Computed values

When C2N2O6S2 (C2/c) (external pressure of 3 GPa) is calculated with HISS, the calculated bandgap is 6.01 eV.
When K2FeSe2O6 (R-3m) is calculated with HSE, the net spin moment is 0.36 μB/atom.
We ran r²SCAN on ScAsRu2O6 (C2/m) and found that its formation energy from the elements is -1.17 eV per atom.
When CuAu-ordered InGaP2 (P-4m2) ((001) biaxial strain, ε = +1.2%) is calculated with GGA-PBEsol, the atomic volume is 22.9 Å³ per atom.